DFT results

According to PBEsol, In2PSb (11-20) (P3m1, no. 156) (4.4-Å-thick slab) has an average nearest-neighbor distance of 2.562 angstrom, a distance between the top and bottom atomic planes of the slab of 3.172 angstrom and a separation of the closest pair of atoms of 2.487 angstrom.
At the PBE level, a (11-20) film of Hf (about 10 Å thick, with Nb for the outermost Hf) shows an average nearest-neighbor distance of 2.882 angstrom, a thickness t measured between outermost atomic centres of 7.222 angstrom and a distance from a substituted site to the nearest host atom in the film of 2.821 angstrom.